Pt₉AgGa₂ in #123 was studied in r²SCAN, where its shortest Pt–Ga bond length equals 2.71 Å, its Pt–Pt nearest-neighbor distance equals 2.75 Å and its shortest Pt–Ag bond length equals 2.78 Å. Au4Ga2Sn5 in C2/m was studied in r²SCAN, where its shortest Au–Ga bond length equals 2.60 Å, its shortest Au–Sn bond length equals 2.84 Å and its Sn–Sn nearest-neighbor distance equals 3.23 Å. Within r2SCAN+rVV10, RbNa4Br5 in C2/m is found to have a shortest Na–Br bond length of 2.90 Å and a shortest Rb–Br bond length of 3.25 Å. Within r²SCAN, VCr₂Mn₃ in #123 is found to have a shortest V–Mn bond length of 2.60 Å and a shortest Cr–Mn bond length of 2.63 Å. Within r2SCAN+rVV10, C₁₆H₆CuN₈ in #2 is found to have a shortest C–H bond length of 1.09 Å, a shortest C–N bond length of 1.15 Å, a C–C nearest-neighbor distance of 1.38 Å and a shortest Cu–N bond length of 1.92 Å. V₂Pd₈Ge in #71 was studied in r²SCAN, where its shortest Pd–Ge bond length equals 2.38 Å, its Pd–Pd nearest-neighbor distance equals 2.66 Å and its shortest V–Pd bond length equals 2.67 Å. ErCoGa in Pnma was studied in r²SCAN, where its shortest Co–Ga bond length equals 2.45 Å and its shortest Er–Co bond length equals 2.82 Å. Ti₄In₃ in #191 was studied in r²SCAN, where its Ti–Ti nearest-neighbor distance equals 2.29 Å, its In–In nearest-neighbor distance equals 2.76 Å and its shortest Ti–In bond length equals 2.99 Å. Within r2SCAN+U, SrFeSn(PO₄)₃ in #148 is found to have a shortest P–O bond length of 1.52 Å, a shortest Fe–O bond length of 1.98 Å, a shortest Sn–O bond length of 2.00 Å and a shortest Sr–O bond length of 2.55 Å. Within r²SCAN, YNi₃Ga₂ in #189 is found to have a shortest Ni–Ga bond length of 2.35 Å and a shortest Y–Ni bond length of 2.82 Å. Within r²SCAN, Y₂Pt₃ZnAl₄ in #115 is found to have a shortest Pt–Al bond length of 2.45 Å, a shortest Zn–Al bond length of 2.52 Å and a shortest Y–Pt bond length of 3.19 Å. CsTl₂ZnBr₅ in #140 was studied in r2SCAN+rVV10, where its shortest Zn–Br bond length equals 2.41 Å, its shortest Tl–Br bond length equals 3.30 Å and its shortest Cs–Br bond length equals 3.70 Å. Within r²SCAN, Y3Ni2Pd in P4/mmm is found to have a shortest Y–Ni bond length of 2.92 Å and a shortest Y–Pd bond length of 3.01 Å. MgInCrO₄ in #91 was studied in r2SCAN+U, where its shortest Cr–O bond length equals 1.99 Å, its shortest In–O bond length equals 2.05 Å and its shortest Mg–O bond length equals 2.07 Å. Au₆InSn in #123 was studied in r²SCAN, where its Au–Au nearest-neighbor distance equals 2.96 Å, its shortest Au–In bond length equals 2.96 Å and its shortest Au–Sn bond length equals 2.97 Å. Within r2SCAN+rVV10, CsTlCeBr₆ in #163 is found to have a shortest Ce–Br bond length of 2.79 Å, a shortest Tl–Br bond length of 3.26 Å and a shortest Cs–Br bond length of 3.55 Å. Within r2SCAN+rVV10, CsPuCl5 in C2/c is found to have a shortest Pu–Cl bond length of 2.54 Å and a shortest Cs–Cl bond length of 3.55 Å. LaAl₂ in #194 was studied in r²SCAN, where its Al–Al nearest-neighbor distance equals 2.81 Å and its shortest La–Al bond length equals 3.34 Å. CaY₃Pt₂ in #26 was studied in r²SCAN, where its shortest Y–Pt bond length equals 2.85 Å and its shortest Ca–Pt bond length equals 2.94 Å. Within r2SCAN+rVV10, La₄IrNSe₂ in #10 is found to have a shortest La–N bond length of 2.55 Å, a shortest La–Ir bond length of 2.72 Å and a shortest La–Se bond length of 3.06 Å. Within r²SCAN, LaY₃S₄ in #221 is found to have a shortest La–S bond length of 2.82 Å and a shortest Y–S bond length of 2.82 Å. ordered YIn₀.₅Ga₀.₅ in #123 was studied in r²SCAN, where its shortest Y–Ga bond length equals 3.10 Å and its shortest Y–In bond length equals 3.28 Å. Sc₂Mg₃ in #123 was studied in r²SCAN, where its Mg–Mg nearest-neighbor distance equals 3.09 Å and its shortest Sc–Mg bond length equals 3.09 Å. Within r²SCAN, YBO2Te in Cmc21 is found to have a shortest B–O bond length of 1.32 Å, a shortest Y–O bond length of 2.29 Å and a shortest Y–Te bond length of 3.05 Å.